First-principles data

Formula	Case	Functional	Remark	Result
initially clean Cu(110) after adsorption of 2.8 N atoms per nm²	reaction NH3(g) → N(surface) + 3/2 H2(g), periodic surface cell, 0.72 nm² in area	r2SCAN+rVV10	this method missed its lab check	avg. reaction energy, zero to current coverage 1.60 eV
initially clean Mo(110) after adsorption of 7.2 Br atoms per nm²	reaction HBr(g) → Br(surface) + 1/2 H2(g), periodic surface cell, 0.84 nm² in area	rev-vdW-DF2//r2SCAN+rVV10	r2SCAN+rVV10 missed its lab check	avg. reaction energy, zero to current coverage -2.19 eV
initially bare TiN(100), after adsorbing 22.4 O per nm²	reaction O(g) → O(surface), 0.71 nm² cell	RPBE//r2SCAN+rVV10	not checked against measurements; a rebuilt layer, which a real surface needn't reach; the slab may be too thin	avg. reaction energy, zero to current coverage -5.47 eV
TiO2(110) (rutile, initially clean) following 1:2 O-to-Br exchange of 0.9 O/nm²	reaction O(surface) + 2 HBr(g) → 2 Br(surface) + H2O(g), periodic surface cell, 1.15 nm² in area	(RPA+rSE)@PBEsol//r2SCAN+rVV10	not checked against measurements; a rebuilt layer, which a real surface needn't reach; rSE may overbind here; sensitive to the slab's thickness	avg. reaction energy, zero to current coverage -1.46 eV
rearranged F-containing amorphous Al2O3 after replacement of 1.8 O/nm² with 2 F each	reaction O(surface) + 2 HF(g) → 2 F(surface) + H2O(g), periodic surface cell, 1.11 nm² in area	HSE06//r2SCAN+rVV10	not checked against measurements; a rebuilt layer, which a real surface needn't reach; one patch of a glass that a learned potential made	avg. reaction energy, zero to current coverage -1.42 eV; average reaction energy from 0.9 per nm² to this coverage -1.41 eV
initially bare monoclinic ZrO2(-111), after replacing 1.5 O per nm² by 2 Cl each	reaction O(surface) + 2 HCl(g) → 2 Cl(surface) + H2O(g), 1.33 nm² cell	rev-vdW-DF2//r2SCAN+rVV10	not checked against measurements	avg. reaction energy, zero to current coverage -2.03 eV; average reaction energy from 0.8 per nm² to this coverage -1.94 eV
initially bare Al(111), after adsorbing 3.6 O per nm²	reaction H2O(g) → O(surface) + H2(g), 0.83 nm² cell	rev-vdW-DF2//r2SCAN+rVV10	r2SCAN+rVV10 missed its lab check	avg. reaction energy, zero to current coverage -2.16 eV
originally adsorbate-free bixbyite In2O3(111) following oxygen-to-fluorine exchange (5.1 O removed per nm², 2 F added per O removed)	reaction O(surface) + 2 HF(g) → 2 F(surface) + H2O(g), periodic surface cell, 1.78 nm² in area	HSE06//r2SCAN+rVV10	not checked against measurements; a rebuilt layer, which a real surface needn't reach	avg. reaction energy, zero to current coverage -1.42 eV; average reaction energy from 3.4 per nm² to this coverage -1.07 eV
initially adsorbate-free β-Si3N4(0001) surface in a rearranged configuration, with N atoms replaced at an areal density of 4.0 nm⁻², each by 3 F	reaction N(surface) + 3/2 F2(g) → 3 F(surface) + 1/2 N2(g), periodic surface cell, 1.50 nm² in area	HSE06//r2SCAN+rVV10	not checked against measurements; a rebuilt layer, which a real surface needn't reach; its edge-sharing tetrahedra may be unusually reactive	avg. reaction energy, zero to current coverage -13.86 eV
initially clean a-HfO2 after O → 2 Cl exchange at 5.0 O sites per nm²	reaction O(surface) + Cl2(g) → 2 Cl(surface) + 1/2 O2(g), periodic surface cell, 1.20 nm² in area	r2SCAN+rVV10	not checked against measurements; a rebuilt layer, which a real surface needn't reach; one patch of a glass that a learned potential made	avg. reaction energy, zero to current coverage -0.89 eV
rearranged form of amorphous SiO2 with OH, after replacing 0.7 OH per nm² by Cl	reaction OH(surface) + HCl(g) → Cl(surface) + H2O(g), 1.45 nm² cell	rev-vdW-DF2//r2SCAN+rVV10	not checked against measurements; one patch of a glass that a learned potential made	avg. reaction energy, zero to current coverage 0.18 eV
Si0.5Ge0.5(100)-(2×1), with one H on each dimer atom, after replacing 3.3 H per nm² by I	reaction H(surface) + HI(g) → I(surface) + H2(g), periodic surface cell, 1.23 nm² in area	HSE06//r2SCAN+rVV10	r2SCAN+rVV10 missed its lab check on metals; one random arrangement of the alloy	avg. reaction energy, zero to current coverage -0.75 eV; average reaction energy from 1.6 per nm² to this coverage -0.72 eV
monolayer MoS2 with 2.9 F per nm² adsorbed	reaction HF(g) → F(surface) + 1/2 H2(g), periodic surface cell, 1.40 nm² in area	r2SCAN+rVV10	not checked against measurements; a rebuilt layer, which a real surface needn't reach; its electronic state is in doubt	avg. reaction energy, zero to current coverage 1.45 eV
Si(100)-p(2×2) + 8.5 H/nm², adsorbed on the bare buckled-dimer surface	reaction H(g) → H(surface), periodic surface cell, 1.18 nm² in area	rev-vdW-DF2//r2SCAN+rVV10	r2SCAN+rVV10 missed its lab check on metals; a rebuilt layer, which a real surface needn't reach	avg. reaction energy, zero to current coverage -3.20 eV
initially bare Ru(0001), after adsorbing 4.0 F per nm²	reaction 1/2 F2(g) → F(surface), 0.76 nm² cell	r2SCAN+rVV10	this method missed its lab check	avg. reaction energy, zero to current coverage -3.35 eV; average reaction energy from 1.3 per nm² to this coverage -3.35 eV
initially clean Ag(111) after adsorption of 1.2 I atoms per nm²	reaction 1/2 I2(g) → I(surface), periodic surface cell, 0.86 nm² in area	RPBE//r2SCAN+rVV10	r2SCAN+rVV10 missed its lab check	avg. reaction energy, zero to current coverage -0.92 eV
Ge(100)-p(2×2) + 1.6 H/nm², adsorbed on the bare buckled-dimer surface	reaction 1/2 H2(g) → H(surface), periodic surface cell, 1.28 nm² in area	RPBE//r2SCAN+rVV10	r2SCAN+rVV10 missed its lab check on metals	avg. reaction energy, zero to current coverage -0.34 eV
initially bare RuAl(110), after adsorbing 23.9 F per nm²	reaction 1/2 F2(g) → F(surface), 1.00 nm² cell	rev-vdW-DF2//r2SCAN+rVV10	r2SCAN+rVV10 missed its lab check; a rebuilt layer, which a real surface needn't reach; r2SCAN+rVV10's magnetism here may be an artefact	avg. reaction energy, zero to current coverage -3.99 eV; average reaction energy from 16.0 per nm² to this coverage -3.92 eV
initially bare amorphous InGaZnO4, after replacing 6.0 O per nm² by 2 Cl each	reaction O(surface) + Cl2(g) → 2 Cl(surface) + 1/2 O2(g), 1.16 nm² cell	rev-vdW-DF2//r2SCAN+rVV10	not checked against measurements; a rebuilt layer, which a real surface needn't reach; one patch of a glass that a learned potential made	avg. reaction energy, zero to current coverage -1.17 eV
restructured, hydroxylated h-La2O3(0001) surface bearing OH, after OH-to-F exchange at 10.0 sites per nm²	reaction OH(surface) + HF(g) → F(surface) + H2O(g), periodic surface cell, 1.20 nm² in area	HSE06//r2SCAN+rVV10	not checked against measurements; a rebuilt layer, which a real surface needn't reach	avg. reaction energy, zero to current coverage -0.81 eV; average reaction energy from 7.5 per nm² to this coverage -0.71 eV
N-covered NiAl(110) at a coverage of 4.3 N atoms/nm², starting from the clean surface	reaction 1/2 N2(g) → N(surface), periodic surface cell, 0.92 nm² in area	RPBE//r2SCAN+rVV10	r2SCAN+rVV10 missed its lab check; a rebuilt layer, which a real surface needn't reach	avg. reaction energy, zero to current coverage 0.26 eV; average reaction energy from 1.1 per nm² to this coverage 0.28 eV
initially bare InP(110), after adsorbing 2.7 Cl per nm²	reaction Cl(g) → Cl(surface), 1.47 nm² cell	r2SCAN+rVV10	this method missed its lab check on metals; a rebuilt layer, which a real surface needn't reach	avg. reaction energy, zero to current coverage -3.19 eV